Calculated properties

[PBEsol] TaCaP₂ in R3̄m, no. 166: lowest zone-center optical phonon frequency (negative if imaginary) = 141.7 cm⁻¹
[PBEsol] TaNaF₆ in P4₂/mcm, no. 132: lowest zone-center optical phonon frequency (negative if imaginary) = 30.70 cm⁻¹, direction-averaged optical dielectric constant = 2.155, orientationally averaged refractive index in the long-wavelength limit = 1.468, birefringence Δn (ne − no) = 0.007